Relaxed structures from a DFT study of Hg on Ga's site in GaAs (F-43m)

They can include metastable forms and reference structures, such as a clean host or a free molecule. Learned potentials proposed many of the starting structures, and made any amorphous part.

A periodic cell (As128Ga127Hg, charge -1), relaxed in HSE06:
256
Lattice="-11.3671 11.3671 11.3671 11.3671 -11.3671 11.3671 11.3671 11.3671 -11.3671" pbc="T T T"
Ga 11.396 8.51 -8.51
Ga 8.509 11.396 -8.509
As 7.109 7.109 -7.109
As 12.792 7.079 -7.079
As 9.948 9.949 -7.116
As 7.078 12.792 -7.078
Ga 5.689 5.689 -5.689
Ga 11.372 5.669 -5.669
Ga 8.533 8.533 -5.693
Ga 5.668 11.372 -5.669
As 7.11 4.267 -4.267
As 12.79 4.251 -4.251
As 4.267 7.11 -4.267
As 9.948 7.106 -4.266
As 7.106 9.948 -4.265
As 4.251 12.79 -4.251
Ga 5.686 2.848 -2.848
Ga 11.367 2.835 -2.835
Ga 17.06 2.833 -2.833
Ga 2.848 5.686 -2.848
Ga 8.529 5.688 -2.845
Ga 14.211 5.679 -2.838
Ga 5.687 8.529 -2.845
Ga 11.369 8.526 -2.846
Ga 2.835 11.367 -2.835
Ga 8.526 11.369 -2.846
Ga 5.679 14.212 -2.837
Ga 2.833 17.06 -2.833
As 1.491 1.491 -1.492
As 7.1 1.421 -1.421
As 12.791 1.418 -1.417
As 18.483 1.418 -1.418
As 4.288 4.287 -1.425
As 9.946 4.262 -1.421
As 15.632 4.261 -1.419
As 1.421 7.1 -1.421
As 7.116 7.116 -1.423
As 12.788 7.105 -1.421
As 4.262 9.945 -1.421
As 9.949 9.949 -1.424
As 1.417 12.791 -1.417
As 7.105 12.788 -1.421
As 4.261 15.633 -1.419
As 1.418 18.484 -1.418
Hg -0.001 0 0
Ga 5.672 0 0
Ga 11.367 0 0
Ga 17.061 0 0
Ga 8.521 2.841 -0.002
Ga 14.213 2.841 0.003
Ga 2.857 2.857 -0.029
Ga 0 5.673 0
Ga 5.698 5.698 -0.006
Ga 11.367 5.683 0
Ga 2.841 8.521 -0.002
Ga 8.532 8.532 -0.001
Ga 0 11.367 0
Ga 5.683 11.367 0
Ga 2.841 14.213 0.002
Ga 0 17.062 0
As 7.1 -1.421 1.422
As 12.791 -1.418 1.418
As 18.483 -1.418 1.419
As 4.251 1.419 1.419
As 9.943 1.417 1.417
As 15.634 1.421 1.422
As 1.418 4.25 1.419
As 7.101 4.261 1.419
As 12.788 4.262 1.421
As -1.422 7.1 1.422
As 4.261 7.102 1.419
As 9.946 7.105 1.421
As 1.417 9.943 1.417
As 7.105 9.946 1.421
As -1.417 12.791 1.418
As 4.262 12.788 1.421
As 1.421 15.634 1.421
As -1.418 18.484 1.418
As 1.491 -1.491 1.492
As -1.493 1.492 1.493
Ga 5.686 -2.848 2.848
Ga 11.367 -2.835 2.835
Ga 17.06 -2.834 2.833
Ga 8.521 -0.003 2.841
Ga 14.212 0.002 2.841
Ga 5.674 2.834 2.834
Ga 11.367 2.835 2.835
Ga 17.047 2.848 2.849
Ga -2.848 5.687 2.848
Ga 2.833 5.674 2.833
Ga 8.522 5.679 2.838
Ga 14.204 5.688 2.845
Ga -0.002 8.521 2.841
Ga 5.679 8.523 2.838
Ga 11.364 8.526 2.846
Ga -2.835 11.367 2.835
Ga 2.835 11.367 2.835
Ga 8.526 11.365 2.846
Ga 0.002 14.213 2.841
Ga 5.687 14.205 2.845
Ga 2.848 17.048 2.848
Ga -2.833 17.06 2.833
Ga 2.857 -0.028 2.858
Ga -0.029 2.858 2.858
As 7.11 -4.267 4.267
As 12.79 -4.251 4.251
As 4.288 -1.424 4.288
As 9.946 -1.421 4.263
As 15.632 -1.42 4.261
As 1.418 1.419 4.251
As 7.102 1.419 4.261
As 12.788 1.421 4.263
As -1.425 4.289 4.289
As 4.258 4.258 4.258
As 9.944 4.251 4.251
As 15.623 4.267 4.268
As -4.268 7.111 4.268
As 1.419 7.102 4.261
As 7.1 7.1 4.257
As 12.786 7.106 4.266
As -1.421 9.946 4.263
As 4.251 9.944 4.251
As 9.945 9.946 4.267
As -4.251 12.79 4.251
As 1.421 12.788 4.262
As 7.105 12.786 4.265
As -1.419 15.633 4.261
As 4.267 15.624 4.267
Ga 5.689 -5.689 5.689
Ga 11.372 -5.669 5.669
Ga 2.848 -2.848 5.686
Ga 8.529 -2.845 5.688
Ga 14.211 -2.838 5.679
Ga -0.001 0 5.673
Ga 5.698 -0.005 5.698
Ga 11.367 0 5.684
Ga -2.849 2.848 5.687
Ga 2.833 2.834 5.675
Ga 8.523 2.838 5.679
Ga 14.204 2.845 5.688
Ga -5.69 5.689 5.689
Ga -0.005 5.698 5.699
Ga 5.678 5.678 5.678
Ga 11.361 5.669 5.669
Ga -2.845 8.529 5.688
Ga 2.837 8.523 5.679
Ga 8.519 8.519 5.681
Ga -5.669 11.372 5.669
Ga 0 11.367 5.684
Ga 5.669 11.362 5.669
Ga -2.838 14.212 5.679
Ga 2.844 14.205 5.688
As 7.109 -7.109 7.109
As 12.791 -7.079 7.079
As 4.267 -4.267 7.111
As 9.948 -4.266 7.106
As 1.421 -1.421 7.1
As 7.116 -1.423 7.116
As 12.788 -1.422 7.105
As -1.422 1.422 7.1
As 4.261 1.419 7.102
As 9.946 1.421 7.105
As -4.268 4.267 7.111
As 1.419 4.262 7.102
As 7.1 4.256 7.1
As 12.786 4.266 7.106
As -7.109 7.109 7.109
As -1.423 7.116 7.116
As 4.257 7.1 7.1
As 9.942 7.079 7.079
As -4.266 9.948 7.106
As 1.421 9.947 7.105
As 7.079 9.943 7.079
As -7.079 12.792 7.079
As -1.422 12.788 7.105
As 4.265 12.786 7.106
Ga 11.395 -8.51 8.51
Ga 8.534 -5.693 8.534
Ga 5.688 -2.845 8.529
Ga 11.369 -2.846 8.526
Ga 2.841 -0.002 8.521
Ga 8.532 -0.001 8.532
Ga -0.003 2.841 8.521
Ga 5.679 2.838 8.523
Ga 11.365 2.846 8.526
Ga -2.845 5.688 8.53
Ga 2.838 5.679 8.523
Ga 8.519 5.68 8.519
Ga -5.693 8.534 8.534
Ga 0 8.532 8.532
Ga 5.681 8.519 8.519
Ga 11.338 8.51 8.51
Ga 8.51 11.339 8.51
Ga -8.51 11.396 8.51
Ga -2.846 11.369 8.526
Ga 2.846 11.365 8.526
As 9.949 -7.117 9.949
As 7.106 -4.266 9.948
As 4.262 -1.421 9.946
As 9.95 -1.424 9.95
As 1.417 1.417 9.943
As 7.105 1.421 9.947
As -1.421 4.262 9.946
As 4.251 4.251 9.944
As 9.946 4.267 9.946
As -4.266 7.106 9.948
As 1.421 7.105 9.947
As 7.079 7.079 9.942
As -7.116 9.949 9.949
As -1.424 9.95 9.95
As 4.267 9.946 9.946
As 9.875 9.875 9.875
Ga 8.51 8.51 11.339
Ga 8.509 -8.51 11.397
Ga 5.669 -5.669 11.372
Ga 2.835 -2.835 11.367
Ga 8.526 -2.846 11.369
Ga 0 0 11.367
Ga 5.684 0 11.367
Ga -2.835 2.835 11.368
Ga 2.835 2.835 11.367
Ga 8.526 2.846 11.365
Ga -5.669 5.669 11.372
Ga 0 5.684 11.367
Ga 5.669 5.669 11.362
Ga -8.51 8.51 11.396
Ga -2.846 8.526 11.37
Ga 2.846 8.526 11.365
As 7.078 -7.079 12.792
As 4.251 -4.251 12.79
As 1.417 -1.418 12.791
As 7.105 -1.421 12.788
As -1.418 1.417 12.791
As 4.262 1.421 12.789
As -4.251 4.251 12.79
As 1.42 4.262 12.789
As 7.106 4.265 12.786
As -7.079 7.079 12.792
As -1.421 7.105 12.788
As 4.265 7.105 12.786
Ga 5.679 -2.838 14.212
Ga 2.841 0.002 14.213
Ga 0.002 2.841 14.213
Ga 5.688 2.845 14.205
Ga -2.838 5.679 14.212
Ga 2.844 5.688 14.205
As 4.261 -1.419 15.633
As 1.421 1.421 15.634
As -1.419 4.261 15.632
As 4.267 4.267 15.624
Ga 2.848 2.848 17.048
Ga 2.833 -2.833 17.06
Ga 0 0 17.061
Ga -2.834 2.834 17.06
As 1.418 -1.418 18.483
As -1.419 1.418 18.483

A periodic cell (As128Ga127Hg, charge -1), relaxed in DD-r2SCAN (8.6% exact exchange):
256
Lattice="-11.3151 11.3151 11.3151 11.3151 -11.3151 11.3151 11.3151 11.3151 -11.3151" pbc="T T T"
Ga 11.343 8.47 -8.47
Ga 8.47 11.343 -8.47
As 7.076 7.076 -7.076
As 9.903 9.903 -7.084
As 12.733 7.046 -7.046
As 7.045 12.733 -7.046
Ga 5.662 5.663 -5.663
Ga 8.494 8.495 -5.667
Ga 11.32 5.643 -5.642
Ga 5.642 11.32 -5.642
As 7.077 4.248 -4.247
As 12.731 4.231 -4.231
As 4.247 7.078 -4.247
As 9.902 7.073 -4.246
As 7.073 9.903 -4.246
As 4.231 12.731 -4.231
Ga 5.66 2.835 -2.835
Ga 11.315 2.822 -2.821
Ga 16.981 2.82 -2.82
Ga 2.834 5.661 -2.835
Ga 8.49 5.662 -2.831
Ga 14.146 5.653 -2.824
Ga 5.661 8.49 -2.831
Ga 11.317 8.487 -2.832
Ga 2.821 11.316 -2.821
Ga 8.486 11.317 -2.832
Ga 5.653 14.147 -2.824
Ga 2.82 16.982 -2.82
As 1.487 1.488 -1.488
As 7.067 1.415 -1.415
As 12.732 1.411 -1.411
As 18.398 1.412 -1.411
As 9.899 4.243 -1.414
As 15.56 4.242 -1.412
As 4.268 4.269 -1.418
As 1.414 7.068 -1.415
As 7.083 7.084 -1.416
As 12.729 7.072 -1.415
As 4.242 9.9 -1.414
As 9.904 9.904 -1.417
As 1.41 12.732 -1.41
As 7.072 12.729 -1.415
As 4.241 15.561 -1.412
As 1.411 18.399 -1.411
Hg -0.001 0 0
Ga 5.646 0 0
Ga 11.314 0 0
Ga 16.983 0 0
Ga 2.844 2.845 -0.028
Ga 8.482 2.828 -0.002
Ga 14.147 2.828 0.003
Ga -0.001 5.647 0
Ga 5.672 5.673 -0.005
Ga 11.314 5.658 0
Ga 2.828 8.482 -0.002
Ga 8.493 8.493 0
Ga -0.001 11.315 0
Ga 5.657 11.315 0
Ga 2.828 14.148 0.003
Ga -0.001 16.983 0
As 7.067 -1.415 1.415
As 12.732 -1.411 1.411
As 18.398 -1.412 1.412
As 4.23 1.412 1.412
As 9.897 1.411 1.411
As 15.562 1.415 1.415
As 1.411 4.231 1.412
As 7.068 4.242 1.413
As 12.729 4.243 1.415
As -1.416 7.068 1.415
As 4.241 7.069 1.413
As 9.9 7.072 1.415
As 1.41 9.898 1.411
As 7.072 9.901 1.415
As -1.412 12.732 1.411
As 4.242 12.73 1.415
As 1.414 15.563 1.415
As -1.412 18.399 1.412
As 1.487 -1.488 1.488
As -1.489 1.488 1.488
Ga 5.66 -2.835 2.835
Ga 11.315 -2.822 2.822
Ga 16.981 -2.82 2.821
Ga 2.844 -0.028 2.845
Ga 8.482 -0.002 2.829
Ga 14.147 0.002 2.829
Ga -0.029 2.845 2.845
Ga 5.647 2.82 2.821
Ga 11.314 2.822 2.822
Ga 16.969 2.835 2.835
Ga 2.82 5.648 2.821
Ga -2.836 5.66 2.835
Ga 8.483 5.653 2.825
Ga 14.139 5.662 2.832
Ga -0.003 8.482 2.829
Ga 5.653 8.484 2.825
Ga 11.312 8.487 2.833
Ga -2.822 11.316 2.822
Ga 2.821 11.315 2.822
Ga 8.486 11.313 2.833
Ga 0.002 14.148 2.829
Ga 5.661 14.14 2.832
Ga -2.821 16.982 2.821
Ga 2.834 16.97 2.835
As 7.077 -4.248 4.248
As 12.731 -4.231 4.232
As 9.899 -1.414 4.243
As 15.56 -1.412 4.242
As 1.411 1.412 4.231
As 7.068 1.413 4.242
As 12.729 1.414 4.243
As 4.238 4.239 4.239
As 9.898 4.231 4.232
As 15.551 4.248 4.248
As -4.248 7.078 4.248
As 1.412 7.069 4.242
As 7.067 7.067 4.237
As 12.727 7.073 4.246
As -1.415 9.9 4.243
As 4.231 9.899 4.232
As 9.899 9.9 4.248
As -4.232 12.731 4.232
As 1.414 12.73 4.243
As 7.073 12.728 4.246
As -1.413 15.561 4.242
As 4.247 15.552 4.248
As 4.268 -1.418 4.269
As -1.419 4.269 4.269
Ga 11.32 -5.643 5.643
Ga -0.001 0 5.647
Ga 2.82 2.82 5.648
Ga 11.309 5.643 5.643
Ga -5.643 11.32 5.643
Ga 5.642 11.31 5.643
Ga 5.662 -5.663 5.663
Ga 2.834 -2.835 5.661
Ga 8.49 -2.831 5.662
Ga 14.146 -2.825 5.654
Ga 5.672 -0.005 5.673
Ga 11.314 0 5.658
Ga -2.836 2.835 5.661
Ga 8.483 2.825 5.654
Ga 14.139 2.832 5.662
Ga -5.664 5.663 5.663
Ga -0.006 5.672 5.673
Ga 5.651 5.652 5.652
Ga -2.832 8.49 5.662
Ga 2.824 8.484 5.654
Ga 8.479 8.48 5.655
Ga -0.001 11.315 5.658
Ga -2.825 14.147 5.654
Ga 2.831 14.14 5.662
As 12.733 -7.046 7.046
As 9.896 7.046 7.046
As 7.045 9.897 7.046
As -7.047 12.733 7.046
As 7.076 -7.076 7.077
As 4.247 -4.248 7.078
As 9.902 -4.246 7.074
As 1.414 -1.415 7.068
As 7.083 -1.416 7.084
As 12.729 -1.415 7.073
As -1.416 1.415 7.068
As 4.241 1.413 7.069
As 9.9 1.415 7.073
As -4.248 4.248 7.078
As 1.412 4.242 7.069
As 7.067 4.237 7.068
As 12.727 4.246 7.074
As -7.077 7.076 7.077
As -1.417 7.084 7.084
As 4.236 7.067 7.068
As -4.247 9.903 7.074
As 1.414 9.901 7.073
As -1.416 12.729 7.073
As 4.245 12.728 7.074
Ga 11.343 -8.47 8.471
Ga 8.494 -5.667 8.495
Ga 5.661 -2.831 8.491
Ga 11.317 -2.833 8.487
Ga 2.828 -0.002 8.483
Ga 8.493 0 8.494
Ga -0.003 2.828 8.483
Ga 5.653 2.825 8.484
Ga 11.312 2.833 8.487
Ga -2.832 5.662 8.491
Ga 2.824 5.653 8.484
Ga 8.479 5.655 8.48
Ga -5.668 8.495 8.495
Ga -0.001 8.493 8.494
Ga 5.654 8.48 8.48
Ga 11.286 8.47 8.471
Ga -8.471 11.343 8.471
Ga -2.833 11.317 8.487
Ga 2.832 11.313 8.487
Ga 8.47 11.287 8.471
As 9.826 9.827 9.827
As 9.903 -7.084 9.904
As 7.073 -4.246 9.903
As 4.242 -1.414 9.901
As 9.904 -1.417 9.905
As 1.41 1.411 9.898
As 7.072 1.415 9.901
As -1.415 4.243 9.9
As 4.231 4.231 9.899
As 9.899 4.248 9.901
As 7.045 7.046 9.897
As -4.247 7.073 9.903
As 1.414 7.072 9.901
As -7.085 9.903 9.904
As -1.418 9.904 9.905
As 4.247 9.9 9.9
Ga 8.47 -8.47 11.344
Ga 5.642 -5.643 11.321
Ga 2.821 -2.822 11.316
Ga 8.486 -2.833 11.318
Ga -0.001 0 11.315
Ga 5.657 0 11.315
Ga -2.822 2.822 11.316
Ga 2.821 2.822 11.315
Ga 8.486 2.833 11.313
Ga -5.643 5.643 11.321
Ga 5.642 5.643 11.31
Ga -0.001 5.658 11.315
Ga -8.471 8.47 11.344
Ga -2.833 8.487 11.318
Ga 2.832 8.487 11.313
Ga 8.47 8.47 11.287
As 7.045 -7.046 12.734
As 4.231 -4.231 12.732
As 1.41 -1.411 12.733
As 7.072 -1.415 12.73
As -1.412 1.411 12.733
As 4.242 1.414 12.73
As -4.232 4.231 12.732
As 1.413 4.243 12.73
As 7.073 4.246 12.728
As -7.047 7.046 12.734
As -1.416 7.072 12.73
As 4.245 7.073 12.728
Ga 5.653 -2.825 14.147
Ga 2.828 0.002 14.148
Ga 0.002 2.828 14.148
Ga 5.661 2.832 14.14
Ga -2.825 5.653 14.147
Ga 2.831 5.662 14.14
As 4.241 -1.413 15.561
As 1.414 1.415 15.563
As -1.413 4.242 15.561
As 4.247 4.248 15.552
Ga 2.82 -2.82 16.983
Ga -0.001 0 16.984
Ga -2.821 2.82 16.983
Ga 2.834 2.835 16.97
As 1.411 -1.412 18.399
As -1.412 1.412 18.399

A periodic cell (As128Ga127Hg, charge -1), relaxed in r2SCAN:
256
Lattice="-11.3357 11.3357 11.3357 11.3357 -11.3357 11.3357 11.3357 11.3357 -11.3357" pbc="T T T"
Ga 11.364 8.485 -8.485
Ga 8.485 11.364 -8.485
As 7.089 7.089 -7.089
As 12.756 7.059 -7.058
As 9.921 9.922 -7.097
As 7.058 12.757 -7.058
Ga 5.673 5.673 -5.673
Ga 11.34 5.653 -5.652
Ga 8.51 8.51 -5.677
Ga 5.652 11.341 -5.652
As 7.09 4.256 -4.255
As 4.255 7.091 -4.255
As 9.92 7.086 -4.253
As 7.086 9.921 -4.253
As 12.754 4.239 -4.238
As 4.238 12.755 -4.238
Ga 5.67 2.84 -2.84
Ga 11.335 2.827 -2.826
Ga 17.013 2.825 -2.825
Ga 2.84 5.671 -2.84
Ga 8.505 5.672 -2.836
Ga 14.172 5.663 -2.829
Ga 5.672 8.506 -2.836
Ga 11.337 8.502 -2.838
Ga 2.826 11.336 -2.826
Ga 8.502 11.338 -2.838
Ga 5.663 14.172 -2.829
Ga 2.825 17.013 -2.825
As 1.49 1.491 -1.491
As 7.08 1.418 -1.417
As 12.755 1.413 -1.413
As 18.432 1.414 -1.414
As 15.589 4.25 -1.415
As 4.276 4.277 -1.42
As 9.917 4.251 -1.416
As 1.417 7.08 -1.417
As 7.096 7.097 -1.419
As 12.752 7.085 -1.417
As 4.25 9.918 -1.416
As 9.922 9.922 -1.42
As 1.413 12.756 -1.413
As 7.084 12.752 -1.417
As 4.249 15.59 -1.415
As 1.413 18.433 -1.414
Hg -0.001 0 0
Ga 5.656 0 0
Ga 11.335 0 0
Ga 17.014 0 0
Ga 8.497 2.833 -0.002
Ga 14.173 2.833 0.003
Ga 2.85 2.85 -0.028
Ga -0.001 5.657 0
Ga 5.682 5.683 -0.005
Ga 11.335 5.668 0
Ga 2.833 8.498 -0.002
Ga 8.508 8.509 0
Ga -0.001 11.336 0
Ga 5.667 11.336 0
Ga 2.833 14.174 0.003
Ga -0.001 17.014 0
As 7.08 -1.417 1.418
As 12.755 -1.413 1.414
As 18.432 -1.414 1.415
As 4.238 1.414 1.414
As 9.915 1.413 1.414
As 15.59 1.418 1.418
As 1.413 4.238 1.415
As 7.081 4.249 1.415
As 12.753 4.251 1.417
As -1.418 7.08 1.418
As 4.249 7.082 1.415
As 9.918 7.085 1.418
As 1.413 9.916 1.414
As 7.084 9.919 1.418
As -1.414 12.756 1.414
As 4.25 12.753 1.417
As 1.417 15.591 1.418
As -1.415 18.433 1.414
As 1.49 -1.491 1.491
As -1.492 1.491 1.492
Ga 5.67 -2.84 2.841
Ga 11.335 -2.827 2.827
Ga 17.013 -2.825 2.826
Ga 8.497 -0.002 2.834
Ga 14.173 0.002 2.834
Ga 5.658 2.825 2.826
Ga 11.335 2.827 2.827
Ga 17 2.84 2.841
Ga -2.841 5.671 2.841
Ga 2.825 5.658 2.826
Ga 8.498 5.663 2.83
Ga 14.165 5.672 2.837
Ga -0.003 8.498 2.834
Ga 5.663 8.499 2.83
Ga 11.333 8.502 2.838
Ga -2.827 11.336 2.827
Ga 2.826 11.335 2.827
Ga 8.502 11.333 2.838
Ga 0.002 14.174 2.834
Ga 5.672 14.165 2.837
Ga -2.826 17.013 2.826
Ga 2.84 17.001 2.841
Ga 2.85 -0.029 2.851
Ga -0.029 2.851 2.851
As 12.754 -4.239 4.239
As 15.589 -1.415 4.25
As 1.413 1.414 4.239
As 7.081 1.415 4.25
As 4.246 4.246 4.247
As 9.916 4.239 4.239
As 1.414 7.082 4.25
As 7.079 7.08 4.245
As 4.238 9.917 4.239
As -4.239 12.755 4.239
As -1.416 15.59 4.25
As 7.09 -4.255 4.256
As 4.277 -1.421 4.278
As 9.917 -1.417 4.251
As 12.753 1.417 4.251
As -1.422 4.277 4.278
As 15.58 4.256 4.256
As -4.256 7.091 4.256
As 12.75 7.086 4.254
As -1.417 9.918 4.251
As 9.917 9.918 4.256
As 1.416 12.753 4.251
As 7.086 12.751 4.254
As 4.255 15.58 4.256
Ga 5.673 -5.673 5.674
Ga 11.34 -5.653 5.653
Ga 2.84 -2.84 5.671
Ga 8.505 -2.837 5.673
Ga 14.172 -2.83 5.664
Ga -0.001 0 5.657
Ga 5.682 -0.005 5.683
Ga 11.335 0 5.668
Ga -2.841 2.84 5.671
Ga 2.825 2.825 5.659
Ga 8.498 2.83 5.664
Ga 14.165 2.837 5.673
Ga -5.674 5.673 5.674
Ga -0.006 5.683 5.684
Ga 5.662 5.662 5.663
Ga 11.33 5.653 5.653
Ga -2.837 8.506 5.673
Ga 2.829 8.499 5.664
Ga 8.495 8.495 5.665
Ga -5.653 11.341 5.653
Ga -0.001 11.336 5.668
Ga 5.652 11.33 5.653
Ga -2.83 14.172 5.664
Ga 2.836 14.165 5.673
As 7.089 -7.089 7.09
As 12.756 -7.059 7.059
As 4.255 -4.255 7.091
As 9.92 -4.254 7.087
As 1.417 -1.417 7.081
As 7.096 -1.419 7.097
As 12.752 -1.417 7.086
As -1.418 1.418 7.081
As 4.249 1.415 7.082
As 9.918 1.418 7.086
As 1.414 4.25 7.082
As 7.079 4.245 7.08
As -4.256 4.256 7.091
As 12.75 4.254 7.087
As -7.09 7.089 7.09
As -1.42 7.097 7.097
As 4.244 7.08 7.081
As 9.914 7.059 7.059
As -4.255 9.921 7.087
As 1.417 9.919 7.086
As 7.058 9.915 7.059
As -7.059 12.757 7.059
As -1.418 12.752 7.086
As 4.253 12.751 7.087
Ga 11.364 -8.485 8.486
Ga 8.51 -5.677 8.511
Ga 5.672 -2.837 8.506
Ga 11.337 -2.838 8.503
Ga 2.833 -0.002 8.498
Ga 8.508 0 8.509
Ga -0.003 2.833 8.498
Ga 5.663 2.83 8.499
Ga 11.333 2.838 8.503
Ga -2.837 5.672 8.506
Ga 2.829 5.664 8.499
Ga 8.495 5.665 8.496
Ga -5.678 8.51 8.511
Ga -0.001 8.509 8.509
Ga 5.664 8.495 8.496
Ga 11.306 8.485 8.486
Ga -2.839 11.338 8.503
Ga 2.837 11.333 8.503
Ga 8.485 11.307 8.486
Ga -8.486 11.364 8.486
As 9.844 9.845 9.845
As 9.921 -7.097 9.922
As 7.086 -4.254 9.921
As 4.25 -1.417 9.919
As 9.922 -1.42 9.923
As 1.413 1.413 9.916
As 7.085 1.418 9.919
As 4.238 4.239 9.917
As -1.417 4.251 9.919
As 9.917 4.255 9.919
As -4.255 7.086 9.921
As 1.417 7.085 9.919
As 7.058 7.059 9.915
As -7.098 9.922 9.922
As -1.421 9.922 9.923
As 4.255 9.918 9.919
Ga 5.652 -5.653 11.341
Ga 2.826 -2.827 11.337
Ga 8.502 -2.838 11.338
Ga -0.001 0 11.336
Ga 5.667 0 11.336
Ga -2.827 2.827 11.337
Ga 2.826 2.827 11.336
Ga 8.502 2.838 11.334
Ga -5.653 5.653 11.341
Ga -0.001 5.668 11.336
Ga 5.652 5.653 11.331
Ga -2.839 8.502 11.338
Ga 2.837 8.502 11.334
Ga 8.485 8.485 11.307
Ga 8.485 -8.485 11.365
Ga -8.486 8.485 11.365
As 7.058 -7.058 12.757
As 4.238 -4.239 12.755
As 1.413 -1.413 12.756
As 7.085 -1.417 12.753
As -1.414 1.413 12.756
As 4.25 1.417 12.754
As -4.239 4.239 12.755
As 1.416 4.251 12.754
As 7.086 4.254 12.751
As -7.059 7.059 12.757
As -1.418 7.085 12.753
As 4.253 7.086 12.751
Ga 5.663 -2.83 14.173
Ga 2.833 0.002 14.174
Ga 0.002 2.833 14.174
Ga 5.672 2.837 14.166
Ga -2.83 5.664 14.173
Ga 2.836 5.672 14.166
As 4.249 -1.415 15.59
As 1.417 1.418 15.591
As -1.416 4.249 15.59
As 4.255 4.256 15.581
Ga 2.825 -2.825 17.014
Ga -0.001 0 17.015
Ga -2.826 2.825 17.014
Ga 2.84 2.84 17.001
As 1.413 -1.414 18.433
As -1.415 1.414 18.433
